Simulation summary

crystal, symmetry, system, theory, remark, result
indium gallium zinc oxide, #10, "Ir substitutional on Ga, Ga and Zn ordered in rows, charge +1, spin 1/2, about Cs symmetry, nucleus: O with 1 Ir at 2.01 Å and 3 In at 2.21 to 2.29 Å, 2.01 Å from the atom with the most spin", DD-PBE0 on HSE06 geometries, -, isotropic hyperfine parameter a for ¹⁷O -1.11 MHz; ¹⁷O anisotropic HFCC A_aniso (A∥ = A_iso + 2A_aniso) -1.48 MHz; ¹⁷O quadrupolar coupling constant CQ -4.41 MHz; Voronoi atomic spin population ρ 0.008 electrons
m-hafnium(IV) oxide, -, "Co substitutional on Hf, charge +1, spin 1, about C1 symmetry, nucleus: O with 1 Co at 1.86 Å and 2 Hf at 2.08 to 2.09 Å, 1.86 Å from the atom with the most spin", HSE06 hybrid DFT, "a lower, rearranged state exists; the ground state is unsure", isotropic hyperfine parameter a for ¹⁷O -1.16 MHz; ¹⁷O anisotropic HFCC A_aniso (A∥ = A_iso + 2A_aniso) 8.05 MHz; ¹⁷O quadrupolar coupling constant CQ -7.65 MHz; η 0.34; Voronoi atomic spin population ρ -0.067 electrons; local p-channel spin population (PAW-sphere projection) -0.059 electrons
alpha-quartz silicon(IV) oxide, #154, "O vacancy, charge +1, spin 1/2, about C1 symmetry, nucleus: O with 2 Si at 1.61 to 1.62 Å, 1.62 Å from the atom with the most spin, the highest in isotropic coupling's size of 3 such", DD-PBE0 on HSE06 geometries, this charge is never the stable one, isotropic hyperfine parameter a for ¹⁷O -94.1 MHz; ¹⁷O anisotropic HFCC A_aniso (A∥ = A_iso + 2A_aniso) -8.14 MHz; ¹⁷O quadrupolar coupling constant CQ -5.47 MHz; Voronoi atomic spin population ρ 0.059 electrons
α-aluminum(III) oxide, -, "Y substitutional on Al, charge +1, spin 1/2, about C1 symmetry, nucleus: O with 4 Al at 1.84 to 1.98 Å, 2.71 Å from the atom with the most spin", PBEsol on HSE06 geometries, -, isotropic hyperfine parameter a for ¹⁷O -1.82 MHz; ¹⁷O anisotropic HFCC A_aniso (A∥ = A_iso + 2A_aniso) -6.28 MHz; ¹⁷O quadrupolar coupling constant CQ 2.00 MHz; Voronoi atomic spin population ρ 0.037 electrons
monoclinic zirconium(IV) oxide, -, "native Zr interstitial, charge +1, spin 1/2, about C1 symmetry, nucleus: O with 4 Zr at 2.13 to 2.26 Å, 4.7 Å from the atom with the most spin", r2SCAN on HSE06 geometries, in a test radical the isotropic part was over 25% off the all-electron value, isotropic hyperfine parameter a for ¹⁷O -6.44 MHz; ¹⁷O anisotropic HFCC A_aniso (A∥ = A_iso + 2A_aniso) -2.14 MHz
rutile titanium(IV) oxide, #136, "Fe substitutional on Ti, charge +2, spin 2, about Cs symmetry, nucleus: O with 1 Fe at 1.76 Å and 2 Ti at 2.08 to 2.18 Å, 1.76 Å from the atom with the most spin, mean of 2 alike", r2SCAN on HSE06 geometries, in a test radical the isotropic part was over 25% off the all-electron value, isotropic hyperfine parameter a for ¹⁷O -10.1 MHz; ¹⁷O anisotropic HFCC A_aniso (A∥ = A_iso + 2A_aniso) -9.67 MHz
zinc monoxide, -, "Zn vacancy, charge 0, spin 1, about Cs symmetry, nucleus: O with 4 Zn at 1.95 to 1.99 Å, 3.02 Å from the atom with the most spin, mean of 2 alike", PBEsol on HSE06 geometries, -, isotropic hyperfine parameter a for ¹⁷O -0.63 MHz; ¹⁷O anisotropic HFCC A_aniso (A∥ = A_iso + 2A_aniso) -3.37 MHz; ¹⁷O quadrupolar coupling constant CQ -0.51 MHz; Voronoi atomic spin population ρ 0.043 electrons
ordered Hf0.5Zr0.5O2, #7, "Cu substitutional on Hf, polar orthorhombic phase, Hf and Zr in alternate (001) planes, charge -1, spin 1, about C1 symmetry, nucleus: O with 1 Cu at 2.01 Å, 1 Hf at 2.04 Å and 1 Zr at 2.16 Å, 2.01 Å from the atom with the most spin, mean of 2 alike", HSE06 hybrid DFT, -, isotropic hyperfine parameter a for ¹⁷O -27.9 MHz; ¹⁷O anisotropic HFCC A_aniso (A∥ = A_iso + 2A_aniso) -13.3 MHz; ¹⁷O quadrupolar coupling constant CQ -4.63 MHz; η 0.60; Voronoi atomic spin population ρ 0.163 electrons; net s-electron spin within the atom's projector augmented-wave sphere 0.008 electrons